Computed values

Crystal, Space group, Functional, Result
monoclinic Cd2HgSeTeS, C2, SevenNet-0+D3(BJ) (machine-learned potential), maximum zone-centre vibrational frequency of the computational cell 246.3 cm-1; ΔH_mix relative to Cd2HgSeTe2 (Imm2) and Cd2HgSeS2 (Imm2) 2.999 meV/atom
orthorhombic Cs3RbC4N4, Fmm2, N12, maximum zone-centre vibrational frequency of the computational cell 2169 cm-1; ΔH_mix relative to RbCN (Pmmn) and CsCN (Pmmn) 3.329 meV/atom
orthorhombic PbSn3S4, Cmmm, r2SCAN, maximum zone-centre vibrational frequency of the computational cell 237.5 cm-1
Te4As3PSe2, Cm, r2SCAN+D3(BJ), maximum zone-centre vibrational frequency of the computational cell 269.9 cm-1
monoclinic Co2P2SeS, P2_1, r2SCAN, maximum zone-centre vibrational frequency of the computational cell 455.4 cm-1; ΔH_mix relative to CoPS (P213) and CoPSe (P213) 14.70 meV/atom
orthorhombic BaSr3Bi2O, Immm, HSE06, maximum zone-centre vibrational frequency of the computational cell 275.3 cm-1
La2Pb2S3OCl2, Pm, HSE06, maximum zone-centre vibrational frequency of the computational cell 431.8 cm-1
tetragonal Pt4Se3S, I-42m, r2SCAN, maximum zone-centre vibrational frequency of the computational cell 378.5 cm-1; ΔH_mix relative to PtS (P42/mmc) and PtSe (P42/mmc) 14.79 meV/atom